Simulation summary

Q: What does BEEF-vdW give for FrNa2Li2CuP2 [C2/m] (remark: doubtful: it includes the strain energy of another functional's geometry)?
A: The excess enthalpy over a mechanical mixture of R-3m FrNa2Cu3P2 and R-3m FrNa2Li3P2 is -25.72 meV atom⁻¹.